crystal	symmetry	system	lab value	functional	remark	result
MnAlSn	Pnma	-	-	HSE06	-	energy of formation 0.60 eV/atom
ZnSiSe3	R-3	-	-	DD-RSH-CAM	-	calculated band gap 1.80 eV
VMoSi4	C2/m	-	-	HSE06	-	density of states within about 0.4 eV of the Fermi level 0.274 states/eV per atom
ordered Mg0.5Zn0.5O	P-4m2	-	Mg0.5Zn0.5O (alloy): band gap 4.5 eV (film, metastable solid solution)	GW (G0W0 from PBEsol)	-	calculated band gap 3.73 eV
CsLaS2	P63/mmc	fixed CsTbS2 cell	-	SevenNet-l3i5 (machine-learned potential)	without LO-TO splitting	top optical phonon 272 cm-1
Li2TaNbO6	P1	-	-	HSE06	doubtful: it includes the strain energy of another functional's geometry	energy of mixing from LiTaO3 and LiNbO3 in the P-1 structure 0.860 meV/atom
Pb5CdS5Se	P3m1	+2% uniaxial strain along [0001]	-	r2SCAN	-	energy relative to the unstrained cell 1.768 meV/atom; uniaxial stress, positive in tension 1.072 GPa
CaO2	Cmcm	on the lattice of SrO2	-	HSE06	-	calculated smallest direct gap 4.686 eV
Ba3MgCd2O6	C2	-	-	CAM-B3LYP	-	shear modulus (Hill average) 29.07 GPa; Young's modulus (Hill average) 77.69 GPa; highest zone-centre vibration of the computed cell 605.3 cm⁻¹; energy of mixing from BaMgO2 and BaCdO2 in the P3121 structure 3.978 meV/atom; Poisson's ratio (Hill average) 0.336; longitudinal speed of sound in a polycrystal 4.594 km/s
ZrSnTe	P4/nmm	-	-	r2SCAN	doubtful: the k-mesh, or the interpolation on it, may be too coarse	Drude plasma energy (mean over directions) 2.026 eV; Drude plasma energy (in the basal plane) 2.429 eV; Drude plasma energy (along c) 0.721 eV; resistivity times mean free path, ρλ (mean over directions) 65.93 10⁻¹⁶ Ω m²; resistivity times mean free path, ρλ (in the basal plane) 46.99 10⁻¹⁶ Ω m²; resistivity times mean free path, ρλ (along c) 340.2 10⁻¹⁶ Ω m²
Si2C3	I-4m2	at 10 GPa	-	PBEsol	-	calculated smallest direct gap 1.395 eV
Ba4BiCl5	Immm	-	-	r2SCAN+D3(BJ)-ATM	-	energy of formation -2.50 eV/atom